A two-dimensional crystal of tantalum disulfide (bilayer, 180° twist, S on top of S) was studied in PBE+D3(BJ), where its density of states within about 0.2 eV of the Fermi level equals 0.486 states/eV per atom and its binding energy of the two layers equals 0.384 J/m². Within r2SCAN meta-GGA, cubic strontium titanate (space group #221) (remark: doubtful) is found to have a hole mass (harmonic mean over directions) of 1.162 m_e. Within DFT (PBE), CoNiSi2Ge2 (space group #123) ((2,2) superlattice) (remark: doubtful: it includes the strain energy of another functional's geometry) is found to have an energy of formation of -0.26 eV/atom. Within DFT (PBEsol), Pt3PdSi2Ge2 (space group Pm) (1 + 1 superlattice) is found to have a mean distance from Si to its 8 nearest neighbours of 2.640 Å and a mean distance from Ge to its 8 nearest neighbours of 2.646 Å. Within PBEsol+D3, cubic LaAlO3 (space group Pm-3m) (remark: doubtful) is found to have a hole mass (harmonic mean over directions) of 0.882 m_e. A two-dimensional crystal of SbBiSeTe2 (bilayer, 180° twist, Te on top of Te) was studied in HSE06 hybrid DFT, where its calculated band gap equals 0.90 eV. Experiment gives MoO3 (orthorhombic, Pnma) a density of 4.6 g/cm³. molybdenum trioxide (space group #129) was studied in r2SCAN meta-GGA, where its density equals 4.204 g/cm³, its mean distance to the nearest neighbour equals 1.794 Å, its lattice constant a equals 5.250 Å, its lattice constant c equals 4.126 Å and its mean distance from Mo to its 5 nearest neighbours equals 1.852 Å. A two-dimensional crystal of InGaSSe was studied in HSE06@PBE, where its calculated band gap equals 2.09 eV. Hg2Zn2Se2TeS (space group #156) ((1,1) superlattice) was studied in Stillinger-Weber (force field), where its shear modulus (Hill average) equals 24.31 GPa, its Young's modulus (Hill average) equals 65.09 GPa, its elastic constant C11 equals 102.1 GPa, its elastic constant C12 equals 52.89 GPa, its elastic constant C13 equals 48.09 GPa and its elastic constant C33 equals 103.5 GPa. Within vdW-DF-C09, a two-dimensional crystal of MoSSe (2L, θ = 180°, S-over-hollow registry) (remark: doubtful) is found to have an ionization energy of 4.71 eV. rock-salt CsCl (space group Fm-3m) was studied in DFT (PBE) (remark: doubtful), where its hole mass (harmonic mean over directions) equals 2.250 m_e. A two-dimensional crystal of tungsten ditelluride (2L, θ = 0°, Te-over-hollow registry) was studied in r2SCAN meta-GGA (remark: doubtful), where its ionization energy equals 4.75 eV. KSnP (space group #186) was studied in PET-OMAD-S (machine-learned potential), where its volume equals 28.7 Å³/atom. Within PET-OMAD-S (machine-learned potential), InGa3As2Sb2 (space group Pm) is found to have a bulk modulus of 53 GPa. Within RPBE, ScGaAlBP4 (space group #1) ((2,2) superlattice) is found to have a hole mass (harmonic mean over directions) of 0.779 m_e. Within DFT (PBEsol), WVO4 (space group #30) is found to have a calculated band gap of 0.00 eV.